* GaCdSbTe(112̄0) (R3m, rhombohedral), 8.8 Å film: r2SCAN+D3(BJ) (remark: doubtful: it includes the strain energy of another functional's geometry) surface energy per unit area 0.5 J/m²
* Ta2Si (I4/mcm), Li substituting for Si, 1 in 8: PET-OMat-S (machine-learned potential) energy of substitution 2.6 eV
* Zn₂Au₂LaMg (P3̄m1, trigonal): PET-MAD-S 1.6 (machine-learned potential) E_form -0.6 eV/atom
* AlCoCl₆ (C2, monoclinic), freestanding sheet, 1 layer: evGW0@r2SCAN theoretical lowest direct band-gap energy E_dir 5.720 eV
* gunningite (H₂ZnSO₅), point defect Vac_Zn[0], 36-atom cell, from the pure elements: r2SCAN+rVV10 defect formation energy 7.4 eV
* Ca₅Sr₄Ba₄(100) (I4/m, tetragonal), 22.2 Å film: AM05 vacuum work function 0.6 eV
* SnInCu (F4̄3m, cubic), point defect Ga_In, 12.5% Ga: optPBE-vdW (remark: doubtful) mean density of states in a window of roughly ±0.4 eV centred on EF 0.344 states/eV per atom
* Sc2CrSbO8 (Cmmm), neutral Sc vacancy, 24-atom cell: DFT (PBEsol) (remark: doubtful) M_tot per cell 0.000 μB, maximum atom-resolved spin moment 0.000 μB
* CoFeMn₂ (I4̄m2, tetragonal): DFT (PBEsol) (remark: doubtful; without LO-TO splitting) top zone-centre optical mode 272 cm^-1
* Sn₄Ir₄In₂Ba (I4̄2m, tetragonal): MACE-MPA-0 (machine-learned potential) E_form -0.4 eV/atom
* NbWS₄ (P6̄m2, hexagonal): DFT (LDA) mean density of states in a window of roughly ±0.4 eV centred on EF 0.378 states/eV per atom
* PdSe₆Br₂ (P1̄, triclinic), point defect Vac_Se[0] (site 2 of 3), 27-atom cell, from the pure elements: r2SCAN+D3(BJ)-ATM defect formation energy 1.2 eV
* AuAg₅La₂Ca (Amm2, orthorhombic): DFT (PBEsol) mean density of states in a window of roughly ±0.4 eV centred on EF 0.677 states/eV per atom, isotropic shear modulus μ (Hill approximation) 16.46 GPa, modulus of elasticity (Hill average) 45.10 GPa, max. Γ phonon freq. (computed cell) 172.2 cm^-1, CaLa₂Ag₆–CaLa₂Au₆ mixing energy (P6/mmm endmembers as reference) -11.52 meV/atom, VRH Poisson's ratio 0.370
* In₂BaTe₄(101) (P4/nbm, tetragonal), 8.1 Å film: DFT (r2SCAN) CBM depth below vacuum 4.0 eV
* K2MnH6 (Fm-3m), Bi substituting for Mn, 1 in 4: PBEsol+DMFT maximum long-time d-shell magnetic moment in the paramagnetic phase 3.287 μB, maximum short-time (τ = 0) d-shell moment 3.454 μB
* Ba2SrAu (P4/mmm), neutral Au vacancy, 32-atom cell, from the pure elements: SevenNet-0 (machine-learned potential) defect formation energy 1.3 eV